Sr₂Pt₆BSb (space group R-3m), substitutional gallium impurity at the boron site, substituted fraction x = 1/4 | HSE06 hybrid DFT | density of states within about 0.4 eV of the Fermi level 0.351 states/eV per atom
ordered In₀.₈₇₅Ga₀.₁₂₅P₀.₁₂₅As₀.₈₇₅ (space group P1), neutral indium monovacancy (site 3 of 7), 32-atom simulation cell | r²SCAN0 (remark: doubtful: a hybrid seldom loses a moment, so this one has probably kept a false state from its start) | calculated widest gap near the Fermi level 0.441 eV | calculated gap between filled and empty levels 0.000 eV | net spin moment of the cell 0.000 μB | largest spin moment on one atom 0.001 μB
LaCuIn₃ (space group I4mm) | DFT (PBEsol) | lowest optical phonon at the zone centre (negative if imaginary) 50.10 cm⁻¹
Ag₂HgSiS₄ (space group I-42m) | DFT (PBEsol) | elastic constant C33 84.85 GPa | elastic constant C44 22.58 GPa | Poisson's ratio (Hill average) 0.380 | longitudinal speed of sound in a polycrystal 4.100 km/s | transverse speed of sound in a polycrystal 1.804 km/s | elastic Debye temperature 217.3 K
NaGeSbO5 (space group C2/c), Ga substituting for Ge, 1 in 6 | TASK | net spin moment of the cell 1.002 μB | largest spin moment on one atom 0.222 μB
Y₂MnPt₃Si₄ (space group P-4m2), neutral antisite silicon on the platinum sublattice (4-fold site), 30-atom supercell, elemental reference states | MACE-MPA-0 (machine-learned potential) | defect formation energy 2.16 eV
V8Ir (space group I4/mmm), (100) surface, 13.3 Å film | r2SCAN meta-GGA | surface energy 3.13 J/m2
MgLaCuZn (space group F-43m), neutral antisite copper on the magnesium sublattice, 32-atom simulation cell | HSE06 hybrid DFT | density of states within about 0.4 eV of the Fermi level 0.466 states/eV per atom
AgFe2GaTe4 (space group I-42m), Li substituting for Fe, 1 in 8 | HSE06 hybrid DFT (remark: doubtful: the k-mesh, or the interpolation on it, may be too coarse) | net spin moment of the cell 3.001 μB
Sc₃Cu₄Si₂ (space group P-62m), (10-10) slab, thickness t = 21.9 Å | HSE06 hybrid DFT | calculated band gap 0.00 eV
Cs₂PoAt₆ (space group Fm-3m), (111) slab, thickness t = 20.7 Å | HSE06 hybrid DFT | ionization energy 5.93 eV
ordered CdSn₀.₅Si₀.₅P₂ (space group I-4), (100) slab, thickness t = 14.4 Å | DFT-LDA (remark: doubtful: it includes the strain energy of another functional's geometry) | surface energy 0.95 J/m2
Zn₂TiO₄ (space group Fd-3m), substitutional lithium impurity at the zinc site, substituted fraction x = 1/8 | HSE06 hybrid DFT (remark: doubtful: the moment doesn't fit the electron count, so bands are partly filled on this k-mesh) | calculated widest gap near the Fermi level 4.850 eV | calculated gap between filled and empty levels 0.000 eV | net spin moment of the cell 0.502 μB | largest spin moment on one atom 0.078 μB; vs experiment: undoped Zn2TiO4 (cubic inverse spinel, Fd-3m): optical gap = 3.56 eV (direct Tauc plot, phase assigned within multiphase powder, diffuse reflectance Tauc plot)
ThCo₉Si₂ (space group I4₁/amd), neutral cobalt monovacancy (10-fold site), 24-atom simulation cell | r2SCAN meta-GGA | mean outward shift of the defect site's first shell of neighbours -0.020 Å | largest shift of a host atom 0.106 Å
Sr₂AuAl (space group R3m) | PET-MAD-S 1.6 (machine-learned potential) | bulk modulus 33 GPa
MnP-type PdSi (space group Pnma), substitutional magnesium impurity at the palladium site, substituted fraction x = 1/16 | TM (remark: doubtful: it includes the strain energy of another functional's geometry) | substitution energy 1.75 eV
Hg4SSe3 (space group Pmn21), Te substituting for Se (site 2 of 2), 1 in 12 | r²SCAN+rVV10 | calculated gap between filled and empty levels 0.000 eV
SrMgSe2 (space group R-3m) | HISS | mean electron mass 0.39 m_e
Sr₂Pt₄Si₃ (space group C2), neutral antisite platinum on the silicon sublattice (4-fold site), 36-atom simulation cell | HSE06 hybrid DFT (remark: doubtful: the cells may differ in a second way, such as a distortion that only some of them made, so their differences needn't come from the stated change) | density of states within about 0.4 eV of the Fermi level 0.362 states/eV per atom
CrRh₃ (space group P-6m2), substitutional nickel impurity at the rhodium site (next to 3 Cr and 9 Rh), substituted fraction x = 1/27 | r2SCAN meta-GGA | lattice constant a 2.664 Å | lattice constant c 8.510 Å | mean distance from the doped site to its 12 nearest neighbours 2.626 Å | change in volume per atom -0.618 %
Zr₃Ti₂Ag (space group P4/mmm) | MACE-MPA-0 (machine-learned potential) | lowest optical phonon at the zone centre (negative if imaginary) 70.70 cm⁻¹
Mg₄AlSn (space group P4/mmm), (101) slab, thickness t = 15.4 Å | r2SCAN meta-GGA | mean distance to the nearest neighbour 2.842 Å | distance between the film's outermost nuclei 12.95 Å | shortest distance between two atoms 2.771 Å
Hf2NbCN2 (space group I4mm), Ti substituting for Hf (next to 4 C and 2 N), 1 in 10 | r2SCAN meta-GGA | density of states within about 0.4 eV of the Fermi level 0.303 states/eV per atom
RuRh₅Pd₂ (space group I4/mmm), neutral palladium monovacancy, 32-atom simulation cell | r2SCAN meta-GGA | density of states within about 0.4 eV of the Fermi level 1.277 states/eV per atom